We ran PBEsol ΔSCF on r2SCAN+rVV10 geometries on a surface O atom (bonded to H and Si, and to Hf of the adsorbate; 0.1 Å above the adsorbate-free surface's top heavy atom) beside the adsorbed product of the step Si-O-H* + HfCl4 → Si-O-HfCl3* + HCl (earlier: SiCl4 binds at O-H and loses Cl as HCl, then H2O replaces the grafted group's Cl with OH, releasing HCl (three times)) on α-cristobalite SiO2(101) with 4.9 single silanols per nm² (coverage 0.61 per nm²) (remark: its lab check passed, but had no case like this; the product may have lower forms) and found that its core-level O 1s binding energy (from the vacuum level of the adsorbate-free surface, calibrated to one measured line) is 539.25 eV and its core-level O 1s binding-energy shift (relative to the substrate's own line) is 1.30 eV. When a surface O atom (bonded to H, and to C of the adsorbate; 2.1 Å above the adsorbate-free surface's top heavy atom) beside reacted CO2 (turned into CHO3 (with OH from the slab, on Hf)) on hydroxylated m-HfO2(-111) with terminal and bridging OH coverages of 2.3 and 2.3 nm⁻² (adsorbed at an areal density of 0.76/nm²) is calculated with PBEsol ΔSCF on r2SCAN+rVV10 geometries (remark: its lab check passed, but had no case like this; other products may be lower), the core-level O 1s binding energy (from the vacuum level of the adsorbate-free surface, calibrated to one measured line) is 539.33 eV and the core-level O 1s binding-energy shift (relative to the substrate's own line) is 3.98 eV. We ran HSE06 ΔSCF on r2SCAN+rVV10 geometries on an O atom (in CH2O2; bonded to H and C) of reacted HCOOH (inserted into a surface Si-Si bond) on Si(100)-(2×1), with one OH and one H on each dimer, and every OH on the same side of the row (coverage 0.85 per nm²) (remark: other products may be lower) and found that its core-level O 1s binding energy (from the vacuum level of the adsorbate-free surface, calibrated to one measured line) is 537.45 eV. When a surface O atom (bonded to H and 3 Al; 0.1 Å below the adsorbate-free surface's top heavy atom) beside reacted HBr (split into Br (on Al) and H (on O)) on bare alpha-Al2O3 (0001) (adsorbed at an areal density of 0.73/nm²) is calculated with HSE06 ΔSCF on r2SCAN+rVV10 geometries (remark: its lab check passed, but had no case like this; other products may be lower), the core-level O 1s binding energy (from the vacuum level of the adsorbate-free surface, calibrated to one measured line) is 537.86 eV and the core-level O 1s binding-energy shift (relative to the substrate's own line) is 2.62 eV.